First-principles data

r2SCAN run on K2HgBrCl3 in #8 (remark: doubtful: the cell and its end members may not have kept one structure) finished: energy of mixing from K2HgCl4 and K2HgBr4 in the C2/m structure = 0.204 meV/atom